{"compound": "cobalt disilicide deposited on indium arsenide (100)", "method": "r2SCAN", "interface energy [J/m²]": 1.61}
{"compound": "Ru₂B₃ deposited on diamond(111)", "method": "r2SCAN", "interface energy [J/m²]": 3.40}
{"compound": "Ag₃Sb deposited on AlGaN₂(0001̄)", "method": "r2SCAN", "interface energy [J/m²]": 1.91}
{"compound": "PdGa deposited on zinc sulfide (001)", "method": "r2SCAN", "interface energy [J/m²]": 1.30}